First-principles data

- Al<sub>2</sub>FeNb<sub>6</sub> in P-62m, No. 189: PET-OMat-S (machine-learned potential) volume 17 A^3/atom
- B<sub>4</sub>NP<sub>2</sub>As in P3m1, No. 156: mBEEF (remark: doubtful: it includes the strain energy of another functional's geometry) E<sub>form</sub> -0.2 eV atom⁻¹
- alpha-B in R-3m: HSE03 calculated band gap 1.9 eV [experimental value: B (phase not stated): band gap 1.55 eV (298 K)]
- Pd<sub>3</sub>Y<sub>2</sub>Zn in P4/mmm, No. 123, +2% biaxial strain in the (001) plane, other dimensions held: HSE06 calculated band gap 0.0 eV
- Al<sub>4</sub>Ir<sub>2</sub>Mn in R-3m, No. 166: HSE06 magnetization M 0.5 μ_B/atom
- Nb<sub>5</sub>Si<sub>3</sub> in I4/mcm, No. 140, -1.2% biaxial strain in the (110) plane: HSE06 calculated band gap 0.0 eV [experimental value: unstrained Nb5Si3 (I4/mcm): band gap 0 eV (metallic, no gap)]
- SnCr<sub>3</sub> in Pm-3n, No. 223: r²SCAN Poisson's ratio (Voigt–Reuss–Hill average) 0.300, longitudinal sound velocity v<sub>l</sub> (polycrystalline) 6.397 km/s, aggregate shear-wave velocity V<sub>S</sub> 3.421 km/s, θ<sub>D</sub> from elastic constants 478.3 K
- Ge4S2SeTe in R3m, R3m order with 10% unlike pairs: r²SCAN mass per unit volume 4.985 g/cm^3, mean NN distance 2.618 angstrom, unit cell dimension a 3.911 angstrom, unit-cell edge length c 84.67 angstrom
- Pt3CuSn6 in R-3m: r²SCAN E<sub>form</sub> -0.4 eV atom⁻¹
- Cd<sub>3</sub>MgS<sub>4</sub> in P-4m2, No. 115: MACE-MPA-0 (machine-learned potential) volume 25 A^3/atom
- GaCdIr<sub>2</sub> in Fm-3m, No. 225: r²SCAN DOS within ~0.2 eV of E<sub>F</sub> 0.264 states/eV per atom, average band velocity magnitude at E<sub>F</sub> 9.109 10⁵ m/s, Voigt–Reuss–Hill shear modulus 62.90 GPa, polycrystalline Young's modulus (Hill) 172.0 GPa, elastic constant C<sub>11</sub> 294.7 GPa, elastic constant C<sub>12</sub> 176.5 GPa
- In<sub>2</sub>Pt<sub>12</sub>ZrHf in I4/mmm, No. 139: GGA-PBEsol volume 16 A^3/atom